{"formula": "oxygen atom at a regular site near the amorphous HfO2/amorphous InGa3Zn2O8 interface", "case": "0.1 Å into the amorphous HfO2 from interface 2, total charge +1, reaction: O-H → H on another O, sought towards the channel's middle", "xc": "HSE06 + transition-state theory with a kT/h prefactor", "remark": "one path at one site in one model; not checked against measurements", "log10 of the ZPE-corrected reverse rate constant in s⁻¹ at 125 °C": 7.5, "log10 of the ZPE-corrected reverse rate constant in s⁻¹ at 400 °C": 9.9}
{"formula": "chlorinated (-111) surface of monoclinic HfO2 with terminal and bridging Cl coverages of 2.3 and 6.9 nm⁻², respectively", "case": "MoOCl4 adsorbed, lateral cell area: 1.31 nm²", "xc": "transition-state theory on HSE06-D3(BJ)//r2SCAN+rVV10", "remark": "not checked against measurements; includes the strain of a crowded layer", "Arrhenius activation energy for molecular desorption (250 °C) [eV]": 0.73, "log10 k_des (k_des in s⁻¹) for desorption of the intact molecule at 150 °C": 8.1, "log10 k_des (k_des in s⁻¹) for desorption of the intact molecule at 250 °C": 9.8, "log10 k_des (k_des in s⁻¹) for desorption of the intact molecule at 350 °C": 10.9, "log10 k_des (k_des in s⁻¹) for desorption of the intact molecule at 450 °C": 11.7}
{"formula": "layered hexagonal (held flat) Al0.67Sc0.33N with B on 16.7% of the cation sites", "case": "clamped to the wurtzite phase's (0001) plane at +3% biaxial strain, one quasi-random Al24Sc16B8N48 cell", "xc": "HSE06 on r2SCAN+rVV10 geometries", "remark": "this method missed its lab check", "theoretical E_gap (counting any defect levels) [eV]": 2.59}
{"formula": "low-k organosilicate glass (SiCOH) with a 2:3 CH3:Si ratio (Si27C18O45H54 supercell)", "case": "reaction Si-CH3 + H2S → Si-SH + CH4 of one molecule with one Si-CH3 bond, one representative site, d(Si–C) = 1.83 Å, attacked Si bound to 3 O + 1 C, leaving C to 3 H + 1 Si, ∠Si–C–X = 109°, 110°, 113°", "xc": "transition-state theory on r2SCAN+rVV10", "remark": "not checked against measurements; the glass is a bond-switching model; other bonds change too; may be several orders of magnitude too high; no tunnelling or back reaction", "log10 of the rate constant in s⁻¹ from the pre-reaction complex at 25 °C": -31.6, "log10(r/s⁻¹) for the per-bond rate r at 25 °C and an equilibrium gas pressure of 1 bar": -32.4}
{"formula": "Si (silicon)", "case": "osmium at an interstitial site, charge -1, spin 1/2, about D2d symmetry, nucleus: Os with 10 Si at 2.46 to 2.71 Å, part of the defect and with the most spin", "xc": "DD-PBE0 on HSE06 geometries", "Voronoi spin population of the atom [electrons]": 0.367}
{"formula": "β-Si3N4(0001) with 6.0 NH2 and 6.0 NH per nm²", "case": "band of the antisymmetric N-C stretch of CH3 bonded to N (mixed with the skeletal bend at Si bonded to two C and two N; rock of CH3 bonded to N; one mode per cell) at the reacting site after the step N-H* + SiMe3(NMe2) → N-SiMe2(NMe2)* + CH4, 1.5 nm² cell", "xc": "PBEsol", "remark": "not checked against measurements; the product may have lower forms", "IR intensity per cell with the field normal to the surface [km/mol]": 3.4}
{"formula": "TaN (tantalum nitride)", "sg": "#187", "case": "freestanding 0.51 nm thick membrane with (10-10) surface orientation, made, [1-210] transport at 300 K, 4 atomic planes, top and bottom surfaces differ, upper one terminated by Ta", "xc": "RPBE on rescaled r2SCAN geometries", "remark": "not checked against measurements; a lower magnetic state may have been missed", "Sharvin conductance per unit width [G₀/nm]": 5.36, "ballistic conductance normalised to cross-sectional area [×10¹⁵ S/m²]": 0.809, "ratio of ballistic conductance per cross-sectional area to that of the bulk": 19.6, "bulk-normalized conductivity (CRTA, same τ as bulk)": 21.6}
{"formula": "a-Ga2O3", "case": "reaction Ga-O + H2O → Ga-OH + H-O of one molecule with one Ga-O bond, scissile bond of 1.79 Å chosen to give a low-energy product, attacked Ga center 4-fold coordinated by O, departing O 2-fold by Ga with a bond angle of 103°", "xc": "r2SCAN on r2SCAN+rVV10 geometries", "remark": "the same calculation in r2SCAN+rVV10 missed its lab check on reaction energies; a learned potential made the glass; other bonds change too; the search is unsure in glasses with a metal; the attacked bond doesn't fully break", "reaction energy relative to the gas-phase molecule and the pristine glass (negative = exothermic) [eV]": -1.05}
{"formula": "bare NiSi(010), in the setting Pnma, whose b is the shortest axis", "case": "As atom (bonded to 3 H, and to Ni of the surface) of intact adsorbed AsH3, coverage 0.89 per nm²", "xc": "r2SCAN ΔSCF on r2SCAN+rVV10 geometries", "remark": "its lab check passed, but had no case like this; the thin slab distorts; the surface is metastable, as it has a lower form; its calibration, in a metal, may not carry over; at best metastable, as a reacted form is lower", "As 3d5/2 core-electron binding energy (CEBE) from EF on a scale anchored to one measured line [eV]": 42.66}
{"formula": "clean Ru(0001) vs. amorphous HfO2 with 6.7 OH/nm²", "case": "initial uptake of HfCl4 after the inhibitor diethyl sulfide (100 Pa; a layer with a one-molecule gap in each cell wherever it stays), precursor supplied at 10 Pa", "xc": "transition-state theory on rev-vdW-DF2//r2SCAN+rVV10 (no better than guessing on published processes)", "remark": "this method missed its lab check on sticking probabilities; first steps on ideal surfaces, not a film's selectivity; one patch of a glass that a learned potential made; this approach missed its lab check on selectivity; uptake on HfO2 may be too high; uptake on Ru(0001) is rough", "lg of the substrate-to-substrate uptake rate ratio, Ru(0001) divided by HfO2, T = 150 °C": 0.0, "lg of the substrate-to-substrate uptake rate ratio, Ru(0001) divided by HfO2, T = 250 °C": 0.0, "lg of the substrate-to-substrate uptake rate ratio, Ru(0001) divided by HfO2, T = 350 °C": 0.0}
{"formula": "clean ZnO(10-10) (wurtzite)", "case": "reaction HfCl3* → HfCl2* + Cl* (further dissociation; following HfCl4 → HfCl3* + Cl*; the grafted Hf is bonded to three O of the surface), 1.34 nm² slab cell", "xc": "RPBE//r2SCAN+rVV10", "remark": "not checked against measurements", "ΔE‡ [eV]": 0.16, "activation energy of the reverse reaction [eV]": 0.51}
{"formula": "H2Se on an otherwise clean Ir(111) surface", "case": "adsorbed as the whole molecule, 0.98 per square nanometre", "xc": "vdW-DF2", "remark": "the same calculation in r2SCAN+rVV10 missed its lab check; at best metastable, as a reacted form is lower in r2SCAN+rVV10", "ΔE_ads (negative means binding) [eV]": -0.73}